{"compound": "monoclinic Si2HCl5", "space_group": "P21/c, no. 14", "system": "+1.2% uniaxial deformation along [001]", "method": "PBE0", "calculated band gap Eg [eV]": 6.87}
{"compound": "Y3ScPt4Ag4", "space_group": "Cm", "system": "+1.2% uniaxial strain along [100]", "method": "r²SCAN", "longest Y bond length in the first coordination shell [Å]": 3.266, "average transverse strain [%]": -0.500}
{"compound": "rhombohedral ZnFeLa2O6", "space_group": "R-3, no. 148", "method": "PBEsol", "total magnetic moment per atom [μB per atom]": 0.20}
{"compound": "CaZn2O3", "space_group": "Immm", "method": "TASK", "directional harmonic mean hole mass ⟨1/mh*⟩⁻¹ [m_e]": 1.173}
{"compound": "Ti4NO", "space_group": "I41md", "method": "PBEsol", "remark": "without LO-TO splitting", "ω_max(Γ) [1/cm]": 625}
{"compound": "tetragonal Sn2CoSrGe", "space_group": "I4mm, no. 107", "method": "PET-OMat-S (machine-learned potential)", "lowest zone-centre optic mode frequency (negative when imaginary) [1/cm]": 81.38}
{"compound": "orthorhombic B6NAs5", "space_group": "Pmm2, no. 25", "system": "using the B6NP5 cell parameters", "method": "HSE06", "calculated band gap Eg [eV]": 0.87}
{"compound": "monoclinic Zr2AuAg3K4S8", "space_group": "C2, no. 5", "system": "+0.8% uniaxial deformation along [001]", "method": "r²SCAN", "electron effective mass [m_e]": 0.40}
{"compound": "tetragonal Al5Cu3Ru", "space_group": "I-4m2, no. 119", "system": "-2.4% uniaxial deformation along [100]", "method": "PBEsol+DMFT", "calculated band gap Eg [eV]": 0.00}
{"compound": "tetragonal AlRu2Ta2", "space_group": "P4/mbm, no. 127", "method": "MACE-MPA-0 (machine-learned potential)", "remark": "without LO-TO splitting", "ω_max(Γ) [1/cm]": 224}
{"compound": "tetragonal CuFr2F5", "space_group": "P4/mmm, no. 123", "method": "HSE06", "remark": "doubtful: it includes the strain energy of another functional's geometry", "heat of formation [eV/atom]": -2.20}
{"compound": "monoclinic V2ZnCaO7", "space_group": "C2, no. 5", "method": "PET-OMAD-S (machine-learned potential)", "mean atomic volume [Å³/atom]": 13.1}